Calculations on Ni substituting for Fe in Y2Mn3FeSi4 (P-4m2) (1 in 4) with HSE06 hybrid DFT yield a density of states within about 0.4 eV of the Fermi energy of 0.288 states/eV per atom, a near-EF spin polarization of -24.18 %, a net spin magnetic moment per cell of 53.55 μ_B and a maximum spin magnetic moment on a single atom of 4.088 μ_B. Calculations on trigonal Hf₃Rh₂NiGa₃ (#157) with HSE06 hybrid DFT yield a density of states within about 0.4 eV of the Fermi energy of 0.369 states/eV per atom. Calculations on a neutral selenium vacancy defect in trigonal TaSnS₃Se (#156) (24-atom cell) with HISS+SOC yield a density of states within about 0.4 eV of the Fermi energy of 0.096 states/eV per atom. Calculations on a copper substitutional on gold in tetragonal Au₂In₃Sb (#115) (1 in 8) with DFT (PBEsol) yield a density of states within about 0.4 eV of the Fermi energy of 0.371 states/eV per atom. Calculations on a silver substitutional on gold (next to 2 In, 2 Sb and 2 Sn) in tetragonal Au₄InSnSb₂ (#139) (1 in 16) with HSE06 hybrid DFT yield a density of states within about 0.4 eV of the Fermi energy of 0.415 states/eV per atom. Calculations on Ni8Ge3Si (Imm2) with HSE06 hybrid DFT yield a density of states within about 0.4 eV of the Fermi energy of 0.383 states/eV per atom. Calculations on Lu substituting for Cd in CdO (Fm-3m) (1 in 16) with WC yield a density of states within about 0.4 eV of the Fermi energy of 0.040 states/eV per atom. With AM05, we obtain for a neutral tin vacancy defect (site 1 of 2) in tetragonal Ag₁₂InSn₃ (#123) (32-atom cell) (remark: doubtful) a density of states within about 0.4 eV of the Fermi energy of 0.329 states/eV per atom.